Computed values

Within r²SCAN, LaMn2Sn2N [Cmmm] (on the lattice of LaMn2Ge2N) is found to have a calculated E_gap of 0.00 eV.
TiVRh [P2/c] (at 5 GPa) was studied in HSE06, where its atomic volume equals 13.9 Å^3/atom.